{"compound": "monoclinic Mg₂OS", "space_group": "Cm, no. 8", "method": "DFT (r2SCAN)", "Mg-site bond distance averaged over the first neighbor shell [Å]": 2.101}
{"compound": "monoclinic Mg₃NCl₂I", "space_group": "Pm, no. 6", "method": "r²SCAN+rVV10", "Mg-site bond distance averaged over the first neighbor shell [Å]": 2.024}
{"compound": "Ca4Mg2SbAsBi2", "space_group": "Cm", "method": "DFT (r2SCAN)", "Mg-site bond distance averaged over the first neighbor shell [Å]": 3.077}